Within PBEsol on r2SCAN geometries, magnesium diffusion via vacancies in NiAl (Pm-3m) (on the Ni sublattice, in a pair with one Ni vacancy) (remark: not checked against measurements; an upper bound; activation energies built on it missed their lab check) is found to have an activation energy for migration in three dimensions of 2.69 eV and a maximum saddle-point energy of the dopant-moving jumps, with the lowest dopant–vacancy pair as zero of 1.27 eV.
Within DFT-PBEsol, a native aluminum interstitial in Al3Sc (Pm-3m) (remark: the same calculation in r2SCAN missed its lab check on diffusion in compounds; no saddle was resolved above the path's highest minimum; the saddle point is unconfirmed) is found to have a migration barrier of 0.04 eV and an activation energy for diffusion (formation + migration), stoichiometric crystal at 300 °C of 3.25 eV.
Within DFT-PBEsol, the magnesium–vacancy pair moving on the zinc sublattice in wurtzite ZnO (path: the lowest for long-range travel within one plane, charge -2) (remark: not checked against measurements) is found to have a migration barrier of 0.98 eV.
Within DFT (r2SCAN), a native scandium interstitial in Al2Sc (Fd-3m) (remark: this method missed its lab check on diffusion in compounds; its lowest form is Sc on Al's site plus Al interstitial; a lower path may exist) is found to have a migration barrier of 0.67 eV, an activation energy for diffusion (formation + migration), stoichiometric crystal at 300 °C of 5.41 eV and a diffusion barrier with the lowest metastable state along the pathway as the energy zero of 0.03 eV.
a single silicon adatom on the silicon-terminated (100) face of MnP-structured PdSi (ideal bulk-truncated surface) was studied in RPBE (remark: the same calculation in r2SCAN missed its lab check on pure metals' adatoms; a lower path may exist; another, rearranged cut of this plane is lower; this ideal face wouldn't be stable in equilibrium), where its Em (∥ [010]) equals 0.32 eV, its migration barrier perpendicular to [010] equals 0.59 eV and its saddle-point energy for migration across [010] relative to the path's lowest metastable state equals 0.50 eV.
Within hybrid DFT (HSE06), interstitial fluorine diffusion in bixbyite In2O3 (path: the lowest for long-range travel, charge -1) (remark: not checked against measurements) is found to have a migration barrier of 1.78 eV, a migration volume ΔVm = ∂Em/∂P of 1.3 Å3, a rate of change of the diffusion barrier with equibiaxial tensile strain in the (001) plane, lowest value over orientations of -52 meV/%, a rate of change of the diffusion barrier with equibiaxial tensile strain in the (001) plane, highest value over orientations of 52 meV/%, a minimum strain derivative of the migration barrier over orientations, uniaxial stress along [110] (tensile strain positive) of -53 meV/% and an upper limit over orientations of the slope of hopping barrier versus tensile strain, uniaxial loading along [110] of 28 meV/%.
Interstitial hydrogen diffusion in zinc-blende InP (F-43m) (path: the lowest for long-range travel, charge +1) was studied in DFT-PBEsol, where its migration barrier equals 0.69 eV.
Interstitial hydrogen diffusion in rock-salt TiN (path: the lowest for long-range travel) was studied in DFT-PBEsol (remark: not checked against measurements), where its migration barrier equals 0.32 eV.
H migration by the interstitial mechanism in BN (F-43m) (path: the lowest for long-range travel, charge -1) was studied in DFT-PBEsol (remark: not checked against measurements), where its migration barrier equals 1.43 eV, its migration volume ΔVm = ∂Em/∂P equals 2.1 Å3, its rate of change of the diffusion barrier with equibiaxial tensile strain in the (001) plane, lowest value over orientations equals -114 meV/%, its rate of change of the diffusion barrier with equibiaxial tensile strain in the (001) plane, highest value over orientations equals -1 meV/%, its minimum strain derivative of the migration barrier over orientations, uniaxial stress along [110] (tensile strain positive) equals -197 meV/% and its upper limit over orientations of the slope of hopping barrier versus tensile strain, uniaxial loading along [110] equals 82 meV/%.
N migration by the interstitial mechanism in HfO2 (Pca21) (path: the lowest for long-range travel along one line, charge -3) was studied in DFT (r2SCAN) (remark: depends on the cell's size; not checked against measurements), where its migration barrier equals 1.38 eV.
The germanium–vacancy pair moving on the tantalum sublattice in θ-TaN (P-6m2) (path: the lowest for long-range travel within one plane) was studied in DFT-PBEsol (remark: not checked against measurements), where its migration barrier equals 2.95 eV.
He migration by the interstitial mechanism in alpha-quartz SiO2 (P3221) (path: the lowest for long-range travel along one line, charge 0) was studied in hybrid DFT (HSE06) (remark: an unconfirmed saddle; not checked against measurements), where its migration barrier equals 0.22 eV, its migration volume ΔVm = ∂Em/∂P equals 2.6 Å3, its rate of change of the diffusion barrier with equibiaxial tensile strain in the (001) plane equals -20 meV/%, its minimum strain derivative of the migration barrier over orientations, uniaxial stress along [100] (tensile strain positive) equals -28 meV/% and its upper limit over orientations of the slope of hopping barrier versus tensile strain, uniaxial loading along [100] equals 8 meV/%.
Within RPBE, paired Al and Y vacancies in Al3Y (P6_3/mmc) (remark: the same calculation in r2SCAN missed its lab check on diffusion in compounds; a lower path may exist) is found to have an Em in the basal plane of 2.19 eV, an activation energy for diffusion in the basal plane (formation + migration), stoichiometric crystal at 300 °C of 5.16 eV, a migration energy in the basal plane, referenced to the lowest-energy metastable state on the migration path of 2.10 eV, a migration barrier along c of 1.55 eV, an activation energy for diffusion along c (formation + migration), stoichiometric crystal at 300 °C of 4.53 eV and a migration barrier along the c axis relative to the lowest metastable state on the path of 1.47 eV.
The boron–vacancy pair moving on the silicon sublattice in C54-TiSi2 (path: the lowest for long-range travel along one line) was studied in DFT (r2SCAN) (remark: not checked against measurements), where its migration barrier equals 0.93 eV.
Within RPBE, diffusion of the interstitial O along the Σ3 (111)[1-10] symmetric tilt grain boundary in CsCl-type RhAl (remark: not checked against measurements) is found to have an activation energy for migration along [1-10] of 0.38 eV, an activation energy for migration along [11-2] of 0.38 eV, a lowest activation energy for migration along the boundary minus that in the bulk of 0.01 eV and a migration barrier in the easiest direction minus the bulk's, plus the segregation energy of -1.13 eV.
Within DFT (r2SCAN), lanthanum diffusion via vacancies in Rh (Fm-3m) (on the Rh sublattice, in a pair with one Rh vacancy) (remark: not checked against measurements) is found to have an activation energy for migration in three dimensions of 2.05 eV, a maximum saddle-point energy of the dopant-moving jumps, with the lowest dopant–vacancy pair as zero of 2.05 eV and an impurity–vacancy binding energy (positive if attractive) of 1.19 eV.
Within RPBE, interstitial carbon diffusion in face-centered cubic Ir (path: the lowest for long-range travel) is found to have a migration barrier of 1.47 eV.
Within RPBE, diffusion of the Ir self-interstitial in bulk CsCl-type IrAl (remark: not checked against measurements) is found to have a migration energy of 0.57 eV.
Within RPBE, Al vacancy in HfAl (Cmcm) (remark: the same calculation in r2SCAN missed its lab check on diffusion in compounds) is found to have an a-axis diffusion barrier of 1.59 eV, an activation energy for diffusion along a (formation + migration), stoichiometric crystal at 300 °C of 3.60 eV, a migration barrier along c of 0.89 eV and an activation energy for diffusion along c (formation + migration), stoichiometric crystal at 300 °C of 2.89 eV.
the Si adatom on Si/Ti-terminated Mn5Si3-type Ti5Si3(10-10) (ideal cut, lowest-energy termination) was studied in DFT-PBEsol (remark: the same calculation in r2SCAN missed its lab check on pure metals' adatoms; a lower form of the defect may exist), where its Em (∥ [001]) equals 0.22 eV and its effective diffusion barrier along [001], formation energy plus migration barrier, stoichiometric crystal at 300 °C equals 2.24 eV.
Within RPBE, Hf-Si divacancy in HfSi (Pnma) (remark: the same calculation in r2SCAN missed its lab check on diffusion in compounds; a lower path may exist) is found to have an a-axis diffusion barrier of 2.07 eV, an activation energy for diffusion along a (formation + migration), stoichiometric crystal at 300 °C of 5.51 eV, a migration barrier along c of 2.07 eV and an activation energy for diffusion along c (formation + migration), stoichiometric crystal at 300 °C of 5.51 eV.
Within DFT-PBEsol, interstitial Pd in PdAl (P213) (remark: the same calculation in r2SCAN missed its lab check on diffusion in compounds) is found to have a migration barrier of 0.70 eV and an activation energy for diffusion (formation + migration), stoichiometric crystal at 300 °C of 4.18 eV.
Within RPBE, diffusion of the interstitial C in bulk C11b WSi2 (remark: not checked against measurements) is found to have a migration energy of 0.80 eV.
the Ca vacancy on Ca-terminated C15 Al2Ca(100) (ideal cut, lowest-energy termination) was studied in DFT (r2SCAN) (remark: this method missed its lab check on pure metals' adatoms; this ideal face wouldn't be stable in equilibrium), where its barrier height for defect migration along the slower of two perpendicular surface axes equals 1.55 eV and its migration barrier Em along the faster of two orthogonal in-plane axes equals 1.49 eV.
Within DFT-PBEsol, interstitial helium diffusion in MnP-type NiSi (Pnma) (path: the lowest for long-range travel along one line) (remark: not checked against measurements) is found to have a migration barrier of 1.06 eV, a migration volume ΔVm = ∂Em/∂P of 3.4 Å3, a rate of change of the diffusion barrier with equibiaxial tensile strain in the (001) plane of -30 meV/% and a strain sensitivity of the diffusion (migration) barrier, ∂Em/∂ε, uniaxial stress along [100], tension positive of -22 meV/%.
Paired Rh and Si vacancies in RhSi (P2_13) was studied in DFT-PBEsol (remark: the same calculation in r2SCAN missed its lab check on diffusion in compounds; a lower path may exist), where its migration barrier equals 1.30 eV, its activation energy for diffusion (formation + migration), stoichiometric crystal at 300 °C equals 3.75 eV and its diffusion barrier with the lowest metastable state along the pathway as the energy zero equals 1.30 eV.
Interstitial nitrogen diffusion in InGaZnO4 (P2/m) (with its cations ordered, path: the lowest for long-range travel along one line, charge +3) was studied in hybrid DFT (HSE06) (remark: not checked against measurements), where its migration barrier equals 1.10 eV.
Pt migration by the vacancy mechanism in TiC (Fm-3m) (on C's site, paired with a vacancy of C) was studied in PBEsol on r2SCAN geometries (remark: not checked against measurements; activation energies built on it missed their lab check), where its activation energy for migration in three dimensions equals 2.71 eV and its maximum saddle-point energy of the dopant-moving jumps, with the lowest dopant–vacancy pair as zero equals 0.79 eV.
Within DFT (r2SCAN), the Ru adatom on Ru/Si-terminated Pnma Ru2Si(010) (ideal bulk-truncated surface) (remark: this method missed its lab check on pure metals' adatoms; its lowest form is Ru on Si's site plus Si adatom; may include the magnetism of the slab's underside; uses lower magnetic states in which it wasn't relaxed; this ideal face wouldn't be stable in equilibrium) is found to have an Em (∥ [100]) of 0.61 eV, an effective diffusion barrier along [100], formation energy plus migration barrier, stoichiometric crystal at 300 °C of 1.95 eV, a relative saddle energy (path ∥ [100], unreconstructed defect taken as zero) of 0.53 eV, a migration barrier perpendicular to [100] of 0.97 eV, an effective diffusion barrier across [100], formation energy plus migration barrier, stoichiometric crystal at 300 °C of 2.31 eV and a TS energy across [100] relative to the unreconstructed defect of 0.89 eV.
Ca on Al's site paired with one Al vacancy in Al4Ca (I4/mmm) was studied in DFT-PBEsol (remark: the same calculation in r2SCAN missed its lab check on diffusion in compounds), where its Em in the basal plane equals 1.40 eV, its activation energy for diffusion in the basal plane (formation + migration), stoichiometric crystal at 300 °C equals 3.47 eV, its migration energy in the basal plane, referenced to the lowest-energy metastable state on the migration path equals 1.05 eV, its migration barrier along c equals 2.26 eV and its activation energy for diffusion along c (formation + migration), stoichiometric crystal at 300 °C equals 4.32 eV.
An aluminum vacancy defect in AuAl2 (Fm-3m) was studied in DFT-PBEsol (remark: the same calculation in r2SCAN missed its lab check on diffusion in compounds), where its migration barrier equals 0.99 eV and its activation energy for diffusion (formation + migration), stoichiometric crystal at 300 °C equals 2.60 eV.
Within DFT-PBEsol, diffusion of the O self-interstitial along the (-111) twin boundary in monoclinic ZrO2 (charge state of the defect: -2) (remark: not checked against measurements; no finite-size charge correction; the two grains differ in potential) is found to have an activation energy for migration along [101] of 1.28 eV, a migration barrier in the plane, perpendicular to [101] of 1.28 eV and a lowest activation energy for migration along the boundary minus that in the bulk of 1.08 eV.